Simulation summary

With PET-OMat-S+D3(BJ) (machine-learned potential), we obtain for Y2S2Se (space group P-3m1, trigonal) a mean atomic volume of 32.1 Å^3/atom.
Calculations on ordered Sn0.75Si0.25O2 (space group R-3, rhombohedral) with MACE-MPA-0 (machine-learned potential) yield a lowest zone-center optical phonon frequency (negative if imaginary) of 88.63 cm-1.